Task: estimate the r2SCAN+D3(BJ) result for a sheet of Cu2MoCl6.
Answer: WF 6.02 eV

Q: What does DFT-HSE06 give for a neutral Sr-site vacancy (10-fold site) in Sr3In2As4 (C2/m) (simulation box of 27 atoms)?
A: The calculated largest energy gap near the Fermi level is 0.677 eV and the calculated highest occupied to lowest unoccupied eigenvalue gap is 0.000 eV.

Task: estimate the DFT-r2SCAN result for a sheet of Hf2ZrS4Se2 (C2) (2-layer).
Answer: calculated bandgap energy 1.23 eV

Q: What does DFT-PBEsol give for Ta4Rh5In (P4/mmm)?
A: The calculated bandgap energy is 0.00 eV.

Q: What does OFR2 give for a neutral Te-site vacancy (next to 5 Ag and 1 Sb) in Ag3SbTe4 (C2/m) (24-atom cell, chemical potentials of the pure elements) (remark: doubtful: it includes the strain energy of another functional's geometry)?
A: The formation enthalpy is 1.09 eV.

Q: What does HISS+SOC give for a sheet of Sb2Te5 (C2/m) (thickness 1 layer)?
A: The E_vac − E_VBM is 5.60 eV.

Q: What does DFT-PBEsol give for the (10-10) YZr3 surface (P6_3/mmc) (t_film = 11.4 Å)?
A: The N(E) within ~0.2 eV of E_F is 1.189 states/eV per atom.

Task: estimate the HSE06+D3 result for a sheet of Mg2SeI2 (P-3m1) (3-layer).
Answer: calculated bandgap energy 3.43 eV

Task: estimate the SOGGA11 result for a neutral Pt-site vacancy in PtNi4 (I4/m) (nickel-rich, 30 atoms/cell) (remark: doubtful: it includes the strain energy of another functional's geometry).
Answer: formation enthalpy 0.92 eV

Q: What does HSE06+D3(BJ) give for I substituting for S (next to 3 Mo) in NbMo3S4Se4 (Pmm2) (1 in 16) (remark: doubtful: it includes the strain energy of another functional's geometry)?
A: The substitution energy E_sub is 0.80 eV.

Task: estimate the MS1 result for Mn replacing In (site 2 of 2) in gamma-InSe (1 out of 14) (remark: doubtful: the moment doesn't fit the electron count, so bands are partly filled on this k-mesh).
Answer: calculated largest energy gap near the Fermi level 0.377 eV and calculated highest occupied to lowest unoccupied eigenvalue gap 0.000 eV
In experiments on undoped InSe (rhombohedral, R3m), the band gap is 1.32 eV (indirect).

Task: estimate the DFT-PBEsol result for In2AlGa3P6 (Cm).
Answer: direction-averaged hole mass m_h (harmonic mean) 0.232 m_e and energy relative to the composition-weighted average of InGa2P3 and InAl2P3 in their C2/m forms -1.377 meV per atom

Q: What does MACE-MPA-0 (machine-learned potential) give for Ag2CoAlS4 (C2)?
A: The volume per atom is 21.1 Å³/atom.

Q: What does PET-OMat-S+D3(BJ) (machine-learned potential) give for neutral antisite Se on the Ag sublattice in Rb2ThAg2Se4 (C2/m) (27-atom cell, chemical potentials of the pure elements)?
A: The formation enthalpy is 0.97 eV.

Q: What does DFT-HSE06 give for the (001) Ba2SrS3 surface (Immm) (t_film = 13.2 Å)?
A: The E_surf is 0.66 J/m^2.

Q: What does DFT-r2SCAN give for the (110) MgTaNi2 surface (P4/mmm) (t_film = 8.7 Å)?
A: The E_surf is 1.76 J/m^2.